{"compound": "Nb7S12", "space_group": "C2/m", "method": "r2SCAN+rVV10", "C44 [GPa]": 10.4, "C55 [GPa]": 10.3, "C66 [GPa]": 72.2, "C15 [GPa]": 0.3, "C25 [GPa]": -0.2, "C35 [GPa]": 0.7}
{"compound": "cubic Mg₃NF₃", "space_group": "Pm-3m", "method": "r2SCAN", "C11 [GPa]": 236, "C12 [GPa]": 61.3, "C44 [GPa]": 95.9}
{"compound": "LiWF6", "space_group": "P-1", "method": "r2SCAN+U", "C11 [GPa]": 37.1, "C12 [GPa]": -6.9, "C13 [GPa]": 13.9, "C22 [GPa]": 32.2, "C23 [GPa]": 13.2, "C33 [GPa]": 62.5}
{"compound": "orthorhombic LaY₂Mg₃Ir₂Pt", "space_group": "Amm2", "method": "r2SCAN", "C11 [GPa]": 126, "C12 [GPa]": 74.3, "C13 [GPa]": 80.2, "C22 [GPa]": 134, "C23 [GPa]": 64.1, "C33 [GPa]": 124}